With HSE06, we obtain for CoFeO12Sb4 (Cmmm) a computed band gap Eg of 0.5 eV.
With r2SCAN, we obtain for CuZnRuO4 (copper zinc ruthenium oxide) (Imma) a computed band gap Eg of 0.0 eV.
Calculations on Sr3CuAg2 intermetallic (Pnma) with r2SCAN yield a computed band gap Eg of 0.0 eV.
Calculations on C15H11N3O6 (P-1) with HSE06 yield a computed band gap Eg of 3.7 eV.